Simulation summary

Within MGGAC, LaFClI (space group R3m) (-0.75% biaxial strain in the (0001) plane) is found to have a calculated Eg^dir of 3.682 eV.
In₄GaAlAs₆ (space group P3m1) was studied in MN15, where its calculated Eg^dir equals 1.820 eV.
Sr2HfS4 (space group Pbam) (-1% uniaxial strain along [010]) was studied in r2SCAN meta-GGA, where its calculated Eg^dir equals 1.830 eV.
NaSnI₃ (space group Cmc2₁) was studied in M08-HX, where its calculated Eg^dir equals 5.021 eV.